Calculated properties

free pair of neutral helium and strontium atoms, lowest-energy electronic solution found, head-on encounter, energy as E_CM | scalar-relativistic PBE0 (remark: not checked against measurements) | distance of closest approach (at 1000 eV): 0.249 Å | distance of closest approach (at 3000 eV): 0.1413 Å
free pair of neutral chromium and tungsten atoms, lowest-energy electronic solution found, head-on encounter, energy as E_CM | scalar-relativistic MP2 (remark: not checked against measurements; lacks spin-orbit coupling, which matters here; less sure, as one determinant describes the pair poorly; far from CCSD(T), as second order isn't enough) | distance of closest approach (at 1 eV): 1.390 Å | distance of closest approach (at 3 eV): 1.372 Å | distance of closest approach (at 10 eV): 1.321 Å | distance of closest approach (at 30 eV): 1.211 Å
free pair of neutral phosphorus and scandium atoms, lowest-energy electronic solution found, head-on encounter, energy as E_CM | scalar-relativistic CCSD(T) (remark: not checked against measurements; less sure, as one determinant describes the pair poorly) | distance of closest approach (at 30 eV): 1.204 Å | distance of closest approach (at 3000 eV): 0.288 Å
free pair of neutral chromium and zinc atoms, lowest-energy electronic solution found, head-on encounter, energy as E_CM | scalar-relativistic Hartree-Fock (remark: not checked against measurements) | distance of closest approach (at 1000 eV): 0.525 Å | distance of closest approach (at 3000 eV): 0.3701 Å
an isolated pair of neutral O and Sr atoms, lowest electronic state found, head-on collision, by centre-of-mass energy | scalar-relativistic ωB97M-V (remark: not checked against measurements) | distance of closest approach (at 1000 eV): 0.4276 Å | distance of closest approach (at 3000 eV): 0.2774 Å
free pair of neutral arsenic and silver atoms, lowest-energy electronic solution found, head-on encounter, energy as E_CM | scalar-relativistic LDA (remark: not checked against measurements) | distance of closest approach (at 1000 eV): 0.637 Å | distance of closest approach (at 3000 eV): 0.4594 Å
free pair of neutral lithium and chromium atoms, lowest-energy electronic solution found, head-on encounter, energy as E_CM | scalar-relativistic LDA (remark: not checked against measurements) | distance of closest approach (at 1 eV): 1.643 Å | distance of closest approach (at 3 eV): 1.428 Å | distance of closest approach (at 10 eV): 1.107 Å | distance of closest approach (at 30 eV): 0.860 Å | distance of closest approach (at 100 eV): 0.615 Å | distance of closest approach (at 300 eV): 0.4167 Å
free pair of neutral lithium and bismuth atoms, lowest-energy electronic solution found, head-on encounter, energy as E_CM | scalar-relativistic r2SCAN (remark: not checked against measurements; lacks spin-orbit coupling, which matters here) | distance of closest approach (at 1 eV): 1.896 Å | distance of closest approach (at 3 eV): 1.706 Å | distance of closest approach (at 10 eV): 1.392 Å | distance of closest approach (at 30 eV): 1.092 Å | distance of closest approach (at 100 eV): 0.807 Å
free pair of neutral carbon and scandium atoms, lowest-energy electronic solution found, head-on encounter, energy as E_CM | scalar-relativistic CCSD(T) (remark: not checked against measurements) | distance of closest approach (at 1 eV): 1.348 Å | distance of closest approach (at 3 eV): 1.268 Å | distance of closest approach (at 10 eV): 1.110 Å | distance of closest approach (at 30 eV): 0.928 Å | distance of closest approach (at 100 eV): 0.719 Å | distance of closest approach (at 300 eV): 0.523 Å
free pair of neutral germanium and rhodium atoms, lowest-energy electronic solution found, head-on encounter, energy as E_CM | scalar-relativistic LDA (remark: not checked against measurements) | distance of closest approach (at 1000 eV): 0.622 Å | distance of closest approach (at 3000 eV): 0.4506 Å
free pair of neutral lutetium and osmium atoms, lowest-energy electronic solution found, head-on encounter, energy as E_CM | scalar-relativistic Hartree-Fock (remark: not checked against measurements; lacks spin-orbit coupling, which matters here) | distance of closest approach (at 3 eV): 1.923 Å | distance of closest approach (at 10 eV): 1.669 Å | distance of closest approach (at 30 eV): 1.440 Å | distance of closest approach (at 100 eV): 1.194 Å
free pair of neutral strontium and rhodium atoms, lowest-energy electronic solution found, head-on encounter, energy as E_CM | scalar-relativistic PBE0 (remark: not checked against measurements) | distance of closest approach (at 1 eV): 1.783 Å | distance of closest approach (at 3 eV): 1.702 Å | distance of closest approach (at 10 eV): 1.554 Å | distance of closest approach (at 30 eV): 1.365 Å | distance of closest approach (at 100 eV): 1.126 Å | distance of closest approach (at 300 eV): 0.906 Å
free pair of neutral helium and cesium atoms, lowest-energy electronic solution found, head-on encounter, energy as E_CM | scalar-relativistic CCSD(T) (remark: not checked against measurements) | distance of closest approach (at 1000 eV): 0.2943 Å
free pair of neutral cobalt and xenon atoms, lowest-energy electronic solution found, head-on encounter, energy as E_CM | scalar-relativistic LDA (remark: not checked against measurements) | distance of closest approach (at 1000 eV): 0.625 Å | distance of closest approach (at 3000 eV): 0.4502 Å
an isolated pair of neutral Na and Ba atoms, lowest electronic state found, head-on collision, by centre-of-mass energy | scalar-relativistic MP2 (remark: not checked against measurements; less sure, as one determinant describes the pair poorly) | distance of closest approach (at 3 eV): 2.280 Å
free pair of neutral cesium and rhenium atoms, lowest-energy electronic solution found, head-on encounter, energy as E_CM | scalar-relativistic CCSD(T) (remark: not checked against measurements) | distance of closest approach (at 300 eV): 1.023 Å | distance of closest approach (at 1000 eV): 0.763 Å | distance of closest approach (at 3000 eV): 0.562 Å
free pair of neutral silicon and rubidium atoms, lowest-energy electronic solution found, head-on encounter, energy as E_CM | scalar-relativistic CCSD(T) (remark: not checked against measurements) | distance of closest approach (at 1000 eV): 0.512 Å | distance of closest approach (at 3000 eV): 0.3349 Å
free pair of neutral nitrogen and osmium atoms, lowest-energy electronic solution found, head-on encounter, energy as E_CM | scalar-relativistic CCSD(T) (remark: not checked against measurements) | distance of closest approach (at 300 eV): 0.663 Å | distance of closest approach (at 1000 eV): 0.4635 Å | distance of closest approach (at 3000 eV): 0.3129 Å
free pair of neutral potassium and gold atoms, lowest-energy electronic solution found, head-on encounter, energy as E_CM | scalar-relativistic MP2 (remark: not checked against measurements) | distance of closest approach (at 1000 eV): 0.627 Å | distance of closest approach (at 3000 eV): 0.4417 Å
an isolated pair of neutral B and Br atoms, lowest electronic state found, head-on collision, by centre-of-mass energy | scalar-relativistic PBE0 (remark: not checked against measurements) | distance of closest approach (at 1000 eV): 0.3587 Å | distance of closest approach (at 3000 eV): 0.2143 Å
free pair of neutral gallium and zirconium atoms, lowest-energy electronic solution found, head-on encounter, energy as E_CM | scalar-relativistic ωB97M-V (remark: not checked against measurements) | distance of closest approach (at 1000 eV): 0.611 Å | distance of closest approach (at 3000 eV): 0.4314 Å
an isolated pair of neutral N and Ti atoms, lowest electronic state found, head-on collision, by centre-of-mass energy | scalar-relativistic CCSD(T) (remark: not checked against measurements) | distance of closest approach (at 1000 eV): 0.3447 Å | distance of closest approach (at 3000 eV): 0.2118 Å
free pair of neutral titanium and antimony atoms, lowest-energy electronic solution found, head-on encounter, energy as E_CM | scalar-relativistic r2SCAN (remark: not checked against measurements) | distance of closest approach (at 300 eV): 0.855 Å | distance of closest approach (at 1000 eV): 0.609 Å | distance of closest approach (at 3000 eV): 0.4228 Å
free pair of neutral barium and lanthanum atoms, lowest-energy electronic solution found, head-on encounter, energy as E_CM | scalar-relativistic r2SCAN (remark: not checked against measurements; r2SCAN's free La atom has a configuration that isn't the lowest in CCSD(T)) | distance of closest approach (at 1 eV): 2.359 Å | distance of closest approach (at 3 eV): 2.209 Å | distance of closest approach (at 10 eV): 1.966 Å | distance of closest approach (at 30 eV): 1.690 Å | distance of closest approach (at 100 eV): 1.352 Å